Calculated properties

With DFT-r2SCAN, we obtain for ordered SrIr2Sn1.5Ge0.5 (space group P-4m2) a plasma energy ħω_p of 3.65 eV, a v_F,rms of 5.00 ×10⁵ m/s, a bulk resistivity × electron mean free path of 19.4 ×10⁻¹⁶ Ω m², a lowest Drude plasma frequency of 1.87 eV, an ω_p,max of 4.28 eV and a figure of merit ρλ along the optimal transport axis of 14.3 ×10⁻¹⁶ Ω m².
Calculations on NiCa2AtO6 (space group P2_1/c) with r²SCAN+U yield a plasma energy ħω_p of 0.32 eV, a v_F,rms of 1.09 ×10⁵ m/s, a bulk resistivity × electron mean free path of 584 ×10⁻¹⁶ Ω m², a lowest Drude plasma frequency of 0.27 eV, an ω_p,max of 0.38 eV and a figure of merit ρλ along the optimal transport axis of 441 ×10⁻¹⁶ Ω m².
With DFT-r2SCAN, we obtain for Pd4TiZrHfAs4 (space group Pm) a plasma energy ħω_p of 0.77 eV, a v_F,rms of 2.07 ×10⁵ m/s, a bulk resistivity × electron mean free path of 187 ×10⁻¹⁶ Ω m², a lowest Drude plasma frequency of 0.52 eV, an ω_p,max of 0.93 eV and a figure of merit ρλ along the optimal transport axis of 114 ×10⁻¹⁶ Ω m².
With r²SCAN+rVV10, we obtain for CsCl-type erbium antimonide a plasma energy ħω_p of 4.14 eV, a v_F,rms of 6.09 ×10⁵ m/s and a bulk resistivity × electron mean free path of 18.9 ×10⁻¹⁶ Ω m².